Computed values

[r2SCAN+rVV10] TiW (010) in Cmmm, film 4.5 angstroms in thickness: density of states within about 0.2 eV of the Fermi level = 1.587 states/eV per atom
[PBE] Hf2TiN3 in I4/mmm: density of states within about 0.2 eV of the Fermi level = 0.344 states/eV per atom
[LDA] CoTi, (110) film, about 8 Å thick, with Zr for the outermost Ti: density of states within about 0.2 eV of the Fermi level = 0.790 states/eV per atom
[r²SCAN] δ-Al3Ni2: density of states within about 0.2 eV of the Fermi level = 0.243 states/eV per atom